Computed values

Task: estimate the r²SCAN+SOC result for a (100)-oriented CaPtGeSi2 surface in I4mm, #107 (6.4 Å film).
Answer: surface energy σ 0.96 J/m²

Task: estimate the HSE06 result for the (11-20) surface of Ag3Cu in P-6m2 (4.2 Å film) (remark: doubtful: it includes the strain energy of another functional's geometry).
Answer: surface energy σ 0.94 J/m²

Q: What does SCAN+rVV10 give for a (110)-oriented Pb3SeTe2 surface in P4/nmm, #129 (9.6 Å film)?
A: The electron affinity χ is 3.83 eV.

Task: estimate the PET-OMAD-S (machine-learned potential) result for a (110)-oriented Ta2S3 surface in P2_1/m, #11 (5.7 Å film).
Answer: surface energy σ 0.53 J/m²

Task: estimate the AM05 result for a (110)-oriented Au5Cu3 surface in P4/mmm, #123 (6.0 Å film) (remark: doubtful).
Answer: electronic DOS in a window of about ±0.2 eV centered on the Fermi energy 0.310 states/eV per atom

Task: estimate the PBEsol result for Si substituting for Ga in ScGaN2 in P3m1 (1 in 9).
Answer: substitution energy -0.21 eV

Task: estimate the TASK result for a (11-20)-oriented InBiTe2 surface in R3m, #160 (6.6 Å film).
Answer: calculated bandgap energy 0.86 eV

Q: What does SOGGA give for tetragonal Heusler FeRh2Sn?
A: The electronic DOS in a window of about ±0.2 eV centered on the Fermi energy is 0.805 states/eV per atom, the mean magnitude of the group velocity on the Fermi surface is 2.834 10⁵ m/s, the near-E_F spin polarization is -62.98 % and the max. atomic spin moment m_s is 3.096 μ_B.

Task: estimate the LDA result for a (100)-oriented Cd4ZnS4Se surface in Imm2, #44 (8.1 Å film).
Answer: calculated bandgap energy 1.43 eV

Task: estimate the LDA result for Mo substituting for Si in CdI2-type SiS2 in P-3m1 (1 in 9).
Answer: calculated ε(lowest unoccupied) − ε(highest occupied) 0.000 eV

Q: What does SOGGA give for an Al-on-Mo substitution in MoP2 in Cmc2_1, #36 (1 in 12)?
A: The substitution energy is 2.83 eV.

Task: estimate the PBEsol result for a neutral Cu vacancy (6-fold site) in Hf3Cu6Ga5 in C2/m, #12 (28-atom cell).
Answer: electronic DOS in a window of about ±0.4 eV centered on the Fermi energy 0.373 states/eV per atom

Q: What does HSE06 give for Sn substituting for Ge in MgAg2GeS4 in I-4 (1 in 5)?
A: The calculated largest energy gap near the Fermi level is 2.337 eV and the calculated ε(lowest unoccupied) − ε(highest occupied) is 2.337 eV.

Task: estimate the BLYP result for a (100)-oriented BaPtAuBi2 surface in P2_1/m, #11 (10.0 Å film).
Answer: electron work function 3.35 eV

Task: estimate the HSE06 result for a two-dimensional (2D) nanosheet of TaSnPtS6 in Cm, #8 (2 layers).
Answer: calculated bandgap energy 0.00 eV

Task: estimate the PBEsol result for NaMnSi2O6 pyroxene.
Answer: net spin moment 0.40 Bohr magnetons per atom

Task: estimate the MACE-MPA-0 (machine-learned potential) result for a Br-on-Se substitution in Cu3AsSe4 in P-43m, #215 (1 in 16).
Answer: substitution energy -0.57 eV

Q: What does MACE-MPA-0 (machine-learned potential) give for a neutral Zr-on-Cu antisite in Zr2CuP in Amm2 (28-atom cell, from the pure elements)?
A: The energy of formation is 1.65 eV.

Q: What does HSE06 give for a Sr-on-Ba substitution in rhombohedral BaBiO3 (1 in 6)?
A: The calculated largest energy gap near the Fermi level is 1.117 eV and the calculated ε(lowest unoccupied) − ε(highest occupied) is 1.117 eV.

Q: What does r²SCAN+D3(BJ)-ATM give for ZrS2Br2 in P-1, #2?
A: The heat of formation is -1.53 eV atom⁻¹.

Task: estimate the PET-OMAD-S (machine-learned potential) result for BaPt2Au3 in P6/mmm, #191.
Answer: Hill shear modulus 44.72 GPa, Young's modulus (Voigt–Reuss–Hill average) 119.3 GPa, elastic stiffness coefficient c11 149.8 GPa, elastic stiffness coefficient c12 85.27 GPa, elastic stiffness coefficient c13 101.8 GPa and elastic stiffness coefficient c33 236.9 GPa

Task: estimate the r2SCAN result for Ta5MoN6 in P31m, #157.
Answer: a 5.193 angstrom and length of lattice vector c 5.790 angstrom

Q: What does r²SCAN+rVV10 give for Sn5Ge3Te4 in Cm, #8?
A: The B_0 is 33 GPa.

Task: estimate the r2SCAN result for ScAuIn in P6_3/mmc, #194.
Answer: electronic DOS in a window of about ±0.2 eV centered on the Fermi energy 0.467 states/eV per atom

Task: estimate the r2SCAN result for a (100)-oriented Pd3InSn surface in C2/m, #12 (14.6 Å film).
Answer: surface energy σ 0.91 J/m²

Q: What does r2SCAN give for a (11-20)-oriented film of KNaGe2As2 (about 8 Å thick)?
A: The ionization energy is 3.22 eV.

Q: What does r2SCAN give for a Cu-on-Zn substitution (site 2 of 2) in Zr4NiZn3 in P4/mmm, #123 (1 in 12)?
A: The electronic DOS in a window of about ±0.4 eV centered on the Fermi energy is 0.768 states/eV per atom.

Task: estimate the r²SCAN+SOC result for a B-on-Ga substitution (site 5 of 5) in Ga5AlAsSb5 in Pm, #6 (1 in 20) (remark: doubtful: it includes the strain energy of another functional's geometry).
Answer: substitution energy 2.27 eV

Task: estimate the HISS result for a (100)-oriented V2Mo5 surface in C2/m, #12 (9.6 Å film).
Answer: calculated bandgap energy 0.00 eV

Q: What does r2SCAN give for GaB4As2P2Sb in P1?
A: The heat of formation is -0.12 eV atom⁻¹.

Q: What does LDA give for a (100)-oriented CaMgSi2P4 surface in I-4, #82 (15.8 Å film)?
A: The electron affinity χ is 4.73 eV.

Task: estimate the HISS result for a (010)-oriented MgCu2SiSe3Te surface in Cm, #8 (16.3 Å film).
Answer: calculated direct band gap 2.793 eV